RPBE on rescaled r2SCAN geometries gives I diffusing interstitially in titanium monosilicide (Pnma) (resting state: I_Si + kicked-out Si) (remark: not checked against measurements; the lowest interstitial has a host atom off its site, which may take a high barrier to reach; in the undisturbed crystal it would dissolve less, bind to vacancies much more strongly and perhaps move faster; the small cell strains the interstitial, raising its energy; the small cell strains the saddle, raising its energy) a migration energy E_m along [100] excluding zero-point energy of 1.87 eV and a diffusion barrier along [100] with r2SCAN zero-point correction of 1.86 eV.